AM05 predicts that orthorhombic Tl2Sr2Se5 [Ima2] (remark: doubtful: it includes the strain energy of another functional's geometry) has an energy of formation of -1.0 eV/atom.

SevenNet-0 (machine-learned potential) predicts that cubic TlCoRhTi [F-43m] has an energy of formation of -0.2 eV/atom.

MS0 predicts that trigonal HfTiZr2S8 [P-3m1] (remark: doubtful: it includes the strain energy of another functional's geometry) has an energy of formation of -1.6 eV/atom.

BEEF-vdW gives orthorhombic CrTiHf2N4 [Imma] (remark: doubtful: it includes the strain energy of another functional's geometry) an energy of formation of -1.3 eV/atom.

MACE-MPA-0 (machine-learned potential) gives tetragonal Cu2Ni5Cr [I4/mmm] an energy of formation of 0.0 eV/atom.

AM05 predicts that orthorhombic MoGe [Pnma] (remark: doubtful: it includes the strain energy of another functional's geometry) has an energy of formation of -0.1 eV/atom.

DFT (PBEsol) gives Y6O3N2 [C2/m] an energy of formation of -2.3 eV/atom.

r2SCAN meta-GGA predicts that rhombohedral Al3InBP5 [R3m] has an energy of formation of -0.4 eV/atom.

MS-B86bl gives tetragonal ordered Pt2Ge0.5Si0.5 [P4/mmm] (remark: doubtful: it includes the strain energy of another functional's geometry) an energy of formation of -0.6 eV/atom.

DFT-LDA gives monoclinic C6Cl2P2S4 [P21/c] (remark: doubtful: it includes the strain energy of another functional's geometry) an energy of formation of 0.1 eV/atom.

DFT-LDA gives tetragonal Ge4RuCo4Ni [P4/mmm] (remark: doubtful: it includes the strain energy of another functional's geometry) an energy of formation of -0.1 eV/atom.

r2SCAN+D3(BJ) gives monoclinic TeAsI [C2/m] an energy of formation of -0.2 eV/atom.

DFT-LDA predicts that ZrIr2SiGe [I4mm] (remark: doubtful: it includes the strain energy of another functional's geometry) has an energy of formation of -0.8 eV/atom.

SCAN+rVV10 gives K2MgZrSe3S [P1] (remark: doubtful: it includes the strain energy of another functional's geometry) an energy of formation of -1.6 eV/atom.

RPA@r2SCAN predicts that IrSn2 [Fm-3m] has an energy of formation of -0.3 eV/atom.

DFT (PBEsol) gives tetragonal IrCo2 [I4/mcm] an energy of formation of 0.5 eV/atom.

HSE06 hybrid DFT gives trigonal Cu2YAs2 [P-3m1] (remark: doubtful: it includes the strain energy of another functional's geometry) an energy of formation of -0.7 eV/atom.

PET-OMat-S (machine-learned potential) predicts that orthorhombic Zn3Hg2S2Se3 [Imm2] has an energy of formation of -0.5 eV/atom.

r2SCAN meta-GGA gives tetragonal PbSnCdBeP4 [I-4] an energy of formation of -0.1 eV/atom.

HSE06 hybrid DFT predicts that tetragonal Au4NbCa3 [P4/mmm] has an energy of formation of -0.4 eV/atom.

PET-OMAD-S (machine-learned potential) gives hexagonal NbLuN2 [P63/mmc] an energy of formation of -1.6 eV/atom.

PBE+U gives KAg2MnO3 [Pnma] an energy of formation of -1.0 eV/atom.

r2SCAN meta-GGA predicts that tetragonal AgSc2 [I4/mmm] has an energy of formation of -0.1 eV/atom.

SevenNet-l3i5 (machine-learned potential) predicts that rhombohedral Mn3Co4 [R-3m] has an energy of formation of 0.0 eV/atom.